| Crystal | System | Method | Remark | Ga 2p3/2 BE (vs. E$_{vac}$ of the adsorbate-free surface, one-point calibration to experiment) [eV] |
|---|---|---|---|---|
| bare GaAs(110) | surface Ga atom (bonded to 3 As, and to Cl of the adsorbate; 0.5 Å below the adsorbate-free surface's top heavy atom) beside intact adsorbed ZrCl4, coverage 0.74 per nm² | HSE06 ΔSCF on r²SCAN+rVV10 geometries | its lab check passed, but had no case like this; its calibration, in a metal, may not carry over | 1122.06 |